Computed values

Calculations on N on O's site next to N on O's site in monoclinic ZrO2 (space group P21/c) (charge +2, spin 1, on the O site with 3 Zr at a mean 2.09 Å and the O site with 3 Zr at a mean 2.09 Å, about C1 symmetry, nucleus: Zr with 6 O at 2.08 to 2.26 Å and 1 N at 2.29 Å, 3.04 Å from the atom with the most spin) with PBEsol on HSE06 geometries (remark: the ground state is unsure) yield a ⁹¹Zr quadrupole coupling constant C$_{Q}$ of -31.2 MHz and a Voronoi spin population of the atom of 0.044 electrons. Calculations on the $\mathrm{v_{O}}$–$\mathrm{W_{Hf}}$ center in HfZrO$_{4}$ (space group Pc) (polar orthorhombic phase, Hf and Zr in alternate (001) planes, charge -1, spin 1/2, on the O site with 1 Hf and 2 Zr at a mean 2.11 Å, about C1 symmetry, nucleus: Zr with 6 O at 2.15 to 2.40 Å and 1 W at 2.81 Å, 2.81 Å from the atom with the most spin) with r²SCAN on HSE06 geometries (remark: not checked against measurements; this charge is never the stable one; the ground state is unsure) yield a ⁹¹Zr quadrupole coupling constant C$_{Q}$ of -49.1 MHz.